DFT results

r²SCAN run on Ba2ZnIn2 (C2/m) finished: formation energy = -0.46 eV/atom
r²SCAN run on ScNi5Ge2 (Immm) finished: interband ε2 (0.5 eV) = 76, interband ε2 (0.75 eV) = 54, interband ε2 (1 eV) = 46, interband ε2 (1.25 eV) = 42, interband ε2 (1.5 eV) = 33, interband ε2 (2 eV) = 16
r²SCAN shifted to the HSE06 gap run on ZrOSe (P213) finished: onset of direct absorption at 10 per μm = 3.72 eV, direct absorption at 589 nm = 0.00 per μm, efficiency of an ideal solar cell 0.5 μm thick by direct absorption = 0.6 %
r²SCAN run on Zr4FeRh3 (P4/mmm) finished: volume = 17.4 Å³/atom
r²SCAN+U run on LiMoP2O7 (P21) finished: shear modulus = 41.7 GPa, Young's modulus = 104 GPa, Poisson ratio = 0.24, density = 3.32 g/cm³, hydrostatic bulk modulus = 58.8 GPa, universal anisotropy index = 1.3
r²SCAN+rVV10 run on KNa2Tl3Br6 (C2/m) finished: field gradient Vzz (K) = 0.95 ×10²¹ V/m², field gradient's asymmetry (K) = 0.60, quadrupole coupling size (K) = 1.38 MHz, highest NQR line (K) = 0.732 MHz, field gradient Vzz (Na) = -0.27 ×10²¹ V/m², field gradient's asymmetry (Na) = 0.56
r²SCAN+U run on Ba3Np2VO9 (Cc) finished: formation energy = -3.22 eV/atom
r²SCAN+rVV10 run on La2H2I3Cl (P3m1) finished: mean electron effective mass = 1.90 m_e